First-principles data

Mo(110)/amorphous Al2O3/Mo(110) with an excess of 6.2 O atoms nm⁻², O atom (bonded to 2 Al at 1.86 to 1.91 Å and 2 Mo at 2.10 to 2.37 Å; 1.7 Å into the amorphous Al2O3 from the electrode's outer plane) in a stack | r2SCAN ΔSCF (remark: atoms' shifts narrowly missed their lab check; one small model of the interface; the stack has a lower, rebuilt form; the shift's zero is unsure by a few tenths of an eV) | ΔEB(O 1s) relative to the a-Al2O3 average taken 3–5.5 Å from the metal electrode: -1.21 eV
glassy Ga2O3, O atom (neighbours Ga at 1.80 Å (which has 4 O), Ga at 1.87 Å (4 O), Ga at 1.93 Å (4 O); 2.11 Å from the defect) at an O vacancy holding one H (charge -1; as H on metal; the missing O was bonded to 3 Ga; nearest metals Ga at 1.6 Å, Ga at 1.9 Å, Ga at 2.4 Å, Ga at 3.2 Å and Ga at 3.5 Å) | LAK ΔSCF on r2SCAN geometries (remark: not checked against measurements; a learned potential made the glass; metals trap two of the electrons, and in HSE06 such forms are almost never as stable as charge +1; without the cell's charged background, about 0.2 eV higher per unit of positive charge) | O 1s core-level binding energy shift relative to the O average in the defect-free film: 0.07 eV
SiO2-on-silicon system with (110) substrate orientation, O atom (bonded to 2 Si at 1.59 to 1.72 Å with an angle of 130°; 2.3 Å from the defect's centre; 1.2 Å into the amorphous SiO2 from the interface) at interstitial H (charge -1; 0.1 Å into the Si from the interface) in a stack | r2SCAN ΔSCF on HSE06 geometries (remark: atoms' shifts narrowly missed their lab check; one small model of the interface) | ΔBE (O 1s, same atom, with defect minus without): -1.28 eV
glassy InGaZnO4, O atom (neighbours Ga at 1.88 Å (which has 4 O), Zn at 1.99 Å (4 O), Zn at 2.11 Å (4 O), In at 2.26 Å (5 O); 1.75 Å from the defect) at an O vacancy (charge +2; the missing O was bonded to 1 In and 2 Zn; nearest metals In at 2.2 Å, Zn at 2.4 Å, Zn at 2.5 Å, Ga at 2.7 Å and Ga at 2.8 Å) | HSE06 ΔSCF on r2SCAN geometries (remark: not checked against measurements; a learned potential made the glass; without the cell's charged background, about 0.2 eV higher per unit of positive charge) | O 1s core-level binding energy shift relative to the O average in the defect-free film: 0.81 eV
bare (0001)-oriented ruthenium surface, O atom (bonded to C, and to Ru of the surface) of intact adsorbed CF3COOH, areal coverage of 0.99 per square nanometer | PBEsol ΔSCF on r2SCAN+rVV10 geometries (remark: not checked against measurements) | ΔEB(O 1s) relative to C-bonded O in CF3COOH gas with the surface's pre-adsorption work function added: -3.85 eV
low quartz (silica), Au-on-Si substitution, charge -3, atom: O with 1 Si at 1.54 Å, 2.6 Å from the defect | PBEsol ΔSCF on r2SCAN geometries (remark: such values missed their lab check) | O 1s binding energy shift with respect to the pristine bulk: -6.18 eV
SiO2 on Si0.75Ge0.25(110) strained to Si, O atom (bonded to 2 Si at 1.61 to 1.64 Å with an angle of 137°; 2.6 Å from the defect's centre; 5.4 Å into the amorphous SiO2 from the interface) at an O vacancy (charge 0; 4.7 Å into the amorphous SiO2 from the interface) in a stack | HSE06 ΔSCF (remark: atoms' shifts narrowly missed their lab check; one small model of the interface) | O 1s chemical shift from the average binding energy in the bulk-like region of the amorphous SiO2 in the absence of the defect: -0.11 eV
Al2O3 on (0001) Al0.25Ga0.75N, O atom (bonded to 4 Al at 1.78 to 2.07 Å; 4.9 Å into the amorphous Al2O3 from the interface at the Ga face (0001) of Al0.25Ga0.75N) in a stack | PBEsol ΔSCF on HSE06 geometries (remark: atoms' shifts narrowly missed their lab check; one small model of the interface; the glass has partly ordered) | O 1s core-level shift with respect to the mean binding energy in the a-Al2O3 interior: -0.07 eV | initial-state (IS) term of the O 1s core-level shift (CLS) with the mean line inside the amorphous Al2O3 taken as zero: -0.10 eV | final-state contribution to the O 1s core-level shift relative to the mean line inside the amorphous Al2O3: 0.03 eV
amorphous In-Ga-Zn oxide (In:Ga:Zn = 10:1:1), O atom (of a hydroxyl; neighbours In at 2.20 Å (which has 5 O), In at 2.22 Å (6 O), In at 2.25 Å (5 O); H at 0.971 Å; 0.97 Å from the defect) at interstitial H (charge -1; as a hydroxyl; nearest metals In at 2.4 Å, In at 2.5 Å, In at 2.5 Å, In at 2.6 Å and In at 3.1 Å) | LAK ΔSCF on r2SCAN geometries (remark: a learned potential made the glass; it may ionize in a larger cell; metals trap two of the electrons, and in HSE06 such forms are almost never as stable as charge +1; includes a lasting rearrangement of the glass; without the cell's charged background, about 0.2 eV higher per unit of positive charge) | O 1s core-level binding energy shift relative to the O average in the defect-free film: 2.33 eV
zinc blende SiGe, interstitial O complexed with interstitial O, an ordered alloy, charge 0, atom: O with 1 Si at 1.61 Å and 1 Ge at 1.82 Å, part of the defect | PBEsol ΔSCF on r2SCAN geometries (remark: such values missed their lab check; one k-point can split like atoms by about 0.3 eV) | O 1s BE shift referenced to the O_i defect with charge 0: 0.19 eV
bare Mo(110), O atom (bonded to N, and to Mo of the surface) of intact adsorbed N2O, coverage 0.89 per nm² | PBEsol ΔSCF on r2SCAN+rVV10 geometries (remark: not checked against measurements; at best metastable, as a reacted form is lower) | ΔEB(O 1s) relative to N-bonded O in N2O gas with the surface's pre-adsorption work function added: -6.20 eV
amorphous In-Ga-Zn oxide (In:Ga:Zn = 2:1:1), hydroxyl's O at interstitial H (charge -1; with two electrons trapped on metals) | LAK ΔSCF on r2SCAN geometries (remark: a learned potential made the glass; without the cell's charged background, about 0.2 eV higher per unit of positive charge; most sites may ionize in a larger cell; some sites aren't minima in HSE06; most sites include a lasting rearrangement of the glass; most sites are probably less stable than at charge +1) | mean O 1s core-level binding-energy shift over 27 sites (relative to the O mean in the defect-free film): 1.25 eV | O 1s binding energy minus its mean over O atoms in the defect-free film, lowest of 27 sites: 0.14 eV | maximum ΔEB(O 1s) over 27 sites, referenced to the mean for O in the defect-free film: 2.59 eV | O 1s core-level binding energy shift relative to the O average in the defect-free film, averaged over the 5 sites bonded to 2 In and 1 Zn: 1.24 eV | mean O 1s core-level binding-energy shift over the 6 sites bonded to 3 In (relative to the O mean in the defect-free film): 1.31 eV | O 1s core-level binding energy shift relative to the O average in the defect-free film, averaged over the 4 sites bonded to 1 In and 1 Ga: 1.14 eV